r2SCAN+rVV10//rev-vdW-DF2 predicts that the reaction N2H4* → 2 NH2* on Ir(111) precovered with 13.6 F per nm² (1.03 nm² cell) (remark: the same calculation in rev-vdW-DF2 missed its lab check on clean surfaces' barriers; any barrier to entering the layer is left out; no saddle, and the path may rise further) has an energy of the highest point on the proposed path relative to the gas-phase reactant of -4.06 eV. optB88-vdW//rev-vdW-DF2 gives the loss of one I atom from adsorbed SiH2I2 to the Mo(321) surface, leaving SiH2I* and I* (remark: the same calculation in rev-vdW-DF2 missed its lab check; it probably has a faster way to split; no saddle, as the path falls straight to the products; a reactant or product has no intact minimum; further bonds break past the saddle) an energy of the highest point on the proposed path relative to the gas-phase reactant of -3.96 eV. optB88-vdW//rev-vdW-DF2 gives the loss of one H atom from adsorbed SiH3OH to the Ru(10-15) surface, leaving SiH2OH* and H* (remark: the same calculation in rev-vdW-DF2 missed its lab check; it probably has a faster way to split; no saddle, as the path falls straight to the products; a reactant or product has no intact minimum) an energy of the highest point on the proposed path relative to the gas-phase reactant of -2.65 eV. rev-vdW-DF2 gives the loss of one F atom from adsorbed Zn(C2H5)F to the W(110) surface, leaving Zn(C2H5)* and F* (remark: this method missed its lab check; no saddle, as the path falls straight to the products; the top lies below the separated reactants or products) an energy of the highest point on the proposed path relative to the gas-phase reactant of -2.10 eV. RPBE//rev-vdW-DF2 predicts that the decomposition of surface-bound RhCl(PF3)2 to surface-bound Rh(PF3)2 and Cl on Rh(111) with 10.2 coadsorbed Si atoms per nm² (in-plane cell area 1.57 nm²) (remark: no saddle, as the path falls straight to the products) has an energy of the highest point on the proposed path relative to the gas-phase reactant of -2.43 eV. r2SCAN+rVV10//rev-vdW-DF2 gives Al(CH3)2I* → Al(CH3)2* + I* on the Al-terminated Al3Ti(110) surface (remark: the same calculation in rev-vdW-DF2 missed its lab check; no saddle, as the path falls straight to the products; further bonds break past the saddle; the top lies below the separated reactants or products) an energy of the highest point on the proposed path relative to the gas-phase reactant of -1.48 eV. r2SCAN+rVV10//rev-vdW-DF2 predicts that the reaction O2* → 2 O* on Si-terminated CoSi2(111) (remark: the same calculation in rev-vdW-DF2 missed its lab check; it probably has a faster way to split; no saddle, as the path falls straight to the products; a reactant or product has no intact minimum) has an energy of the highest point on the proposed path relative to the gas-phase reactant of -2.06 eV.